First-principles data

1. interstitial O near the SiO$_{2}$/Si$_{0.5}$Ge$_{0.5}$(001) interface, with the Si$_{0.5}$Ge$_{0.5}$ strained to Si, 1.9 Å into the amorphous SiO2 from interface 1, bonded to 2 Si at charge 0: TASK (remark: one site in one model; shallow levels aren't counted) stable charge from the valence band maximum to the conduction band minimum of Si$_{0.5}$Ge$_{0.5}$ 0.00 e